Simulation summary

crystal; symmetry; case; functional; remark; log₁₀ ceq (dissolved Cl atoms per host atom, T = 100 °C); log₁₀ ceq (dissolved Cl atoms per host atom, T = 400 °C); log₁₀ ceq (dissolved Cl atoms per host atom, T = 800 °C)
RuAl; Pm-3m; Cl in an interstitial position, at 1 bar Cl2, assuming no compound formation; r2SCAN+rVV10 on rescaled r2SCAN geometries; not checked against measurements; -66.1; -38.8; -26.1
Ru; P6_3/mmc; vacancy-trapped chlorine, equilibrium vacancies, 1 bar Cl2, compound formation excluded; RPBE on rescaled r2SCAN geometries; not checked against measurements; -56.4; -33.1; -22.2
Ni3Al; Pm-3m; interstitial Cl, under 1 bar of Cl2, if no compound forms; RPBE on rescaled r2SCAN geometries; "not checked against measurements; run without spin, though r2SCAN would give the crystal moments; the small cell strains the interstitial, raising its energy"; -61.0; -35.9; -24.1
CoAl; Pm-3m; Cl in an interstitial position, p(HCl) = p(H2) = 1 bar, assuming no compound formation; RPBE on rescaled r2SCAN geometries; "not checked against measurements; run without spin, though r2SCAN would give the crystal moments; the small cell strains the interstitial, raising its energy"; -112.3; -64.4; -42.1
Mo3Al; Pm-3n; Cl in an interstitial position, at 1 bar Cl2, assuming no compound formation; RPBE on rescaled r2SCAN geometries; not checked against measurements; -92.3; -53.4; -35.2
Ta; Im-3m; vacancy-trapped chlorine, equilibrium vacancies, 1 bar Cl2, compound formation excluded; r2SCAN+rVV10 on rescaled r2SCAN geometries; not checked against measurements; -22.2; -13.9; -10.0
AuAl2; Fm-3m; Cl in an interstitial position, at 1 bar Cl2, assuming no compound formation; RPBE on rescaled r2SCAN geometries; not checked against measurements; -37.5; -22.2; -15.0
TiN; Fm-3m; interstitial Cl, Cl takes a site of N and pushes that atom out, under 1 bar each of HCl and H2, if no compound forms; PBEsol on rescaled r2SCAN geometries; "not checked against measurements; the small cell strains the interstitial, raising its energy"; -128.1; -73.0; -47.4
NiSi; Pnma; Cl in an interstitial position, Cl on the Si site with the host atom pushed off it, p(Cl2) = 1 bar, assuming no compound formation; r2SCAN+rVV10 on rescaled r2SCAN geometries; "not checked against measurements; the small cell strains the interstitial, raising its energy"; -66.6; -38.9; -26.0
TiAl3; I4/mmm; Cl in an interstitial position, p(HCl) = p(H2) = 1 bar, assuming no compound formation; r2SCAN+rVV10 on rescaled r2SCAN geometries; not checked against measurements; -66.3; -39.1; -26.4
Al3Sc; Pm-3m; Cl in an interstitial position, at 1 bar Cl2, assuming no compound formation; RPBE on rescaled r2SCAN geometries; not checked against measurements; -49.8; -29.1; -19.5
Mo; Im-3m; vacancy-trapped chlorine, equilibrium vacancies, 1 bar Cl2, compound formation excluded; PBEsol on rescaled r2SCAN geometries; not checked against measurements; -39.5; -23.4; -15.9
Cu; Fm-3m; vacancy-trapped chlorine, equilibrium vacancies, 1 bar Cl2, compound formation excluded; RPBE on rescaled r2SCAN geometries; not checked against measurements; -27.8; -16.9; -11.8
Ni; Fm-3m; vacancy-trapped chlorine, ferromagnetic, equilibrium vacancy concentration, p(Cl2) = 1 bar, assuming no compound formation; PBEsol on rescaled RPBE geometries; not checked against measurements; -31.0; -18.4; -12.5
Rh; Fm-3m; Cl trapped at a vacancy, vacancies in equilibrium, under 1 bar of Cl2, if no compound forms; RPBE on rescaled r2SCAN geometries; not checked against measurements; -44.4; -25.9; -17.3
Ir; Fm-3m; Cl in an interstitial position, at 1 bar Cl2, assuming no compound formation; PBEsol on rescaled r2SCAN geometries; "not checked against measurements; the small cell strains the interstitial, raising its energy"; -117.2; -67.3; -44.0